Calculated properties

| Formula | Space group | Theory | Remark | Result |
|---|---|---|---|---|
| Ga5Ni2Ba | Immm | r²SCAN | metallic, and in good metals electrons carry most of the heat | Pugh's ductility index (B/G) 1.43; longitudinal speed of sound 4.41 km s⁻¹; S-wave velocity VS 2.65 km s⁻¹; average sound velocity 2.94 km s⁻¹; Debye temperature θD 333 K; κL,min 0.78 W m-1 K-1 |
| PdRuNiTa | Pmmm | r²SCAN | - | μ_Ta -0.07 μ_B; μ_Ni 0.43 μ_B; μ_Ru 0.23 μ_B; μ_Pd 0.10 μ_B |